DFT results

initially clean monoclinic HfO2(-111) with 10.7 O per nm² each replaced by 2 F, 1.31 nm² supercell / HSE06//r2SCAN+rVV10 (remark: a rebuilt layer, which a real surface needn't reach) / shift of the vacuum level from the unmodified surface (against the potential deep in the slab) 2.21 eV
AlN(10-10), bare before modification, with each of 4.3 N per nm² replaced by 3 F, 0.93 nm² supercell / RPBE//r2SCAN+rVV10 (remark: a rebuilt layer, which a real surface needn't reach) / shift of the vacuum level from the unmodified surface (against the potential deep in the slab) 2.11 eV